[r2SCAN] orthorhombic NiPd4Co3 [Pmm2], +1% uniaxial strain along [010], other dimensions held: magnetization M = 1.03 μB/atom
[r2SCAN] tetragonal Ru2V2Ti2ZrHf [P-4m2], on the lattice of HfZrTi2Mn2Ru2: magnetization M = 0.67 μB/atom
[optB86b-vdW+SOC] MnPt2Sb [I4/mmm], on the lattice of MnRh2Sb: magnetization M = 0.97 μB/atom
[r2SCAN] orthorhombic PtCoW2 [Pmmm]: magnetization M = 0.26 μB/atom
[r2SCAN] monoclinic CrAg3F7 [Cm], on the lattice of Ag3TiF7: magnetization M = 0.18 μB/atom
[AM05] cubic PbCoNi2 [F-43m], on the lattice of Ni2CoSn: magnetization M = 0.00 μB/atom
[r2SCAN] TlCrIO6 [C2], spins parallel: magnetization M = 0.22 μB/atom
[vdW-DF-cx] Fe2Pd3Ni3 [Pmmm]: magnetization M = 1.15 μB/atom
[r2SCAN] tetragonal MnMoAs [P4/nmm], +3% uniaxial strain along [100]: magnetization M = 0.00 μB/atom
[LDA] cubic Fe3CrTe4 [P-43m] (remark: doubtful): magnetization M = 0.89 μB/atom
[mBEEF] Fe2Au6Cu [C2/m]: magnetization M = 0.75 μB/atom
[r2SCAN] monoclinic Mn4P3 [C2/m], at 6 GPa: magnetization M = 1.36 μB/atom
[r2SCAN] tetragonal GaCo4 [I4/m], -3.6% biaxial strain in the (001) plane: magnetization M = 1.32 μB/atom
[HSE06] MgNi2O3 [Immm] (remark: not the ground state): magnetization M = 0.67 μB/atom
[LDA] rhombohedral LiGdS2 [R-3m], on the lattice of GdInS2: magnetization M = 1.75 μB/atom
[PBEsol+U] tetragonal uranium oxysulphide (UOS) [P4/nmm]: magnetization M = 0.67 μB/atom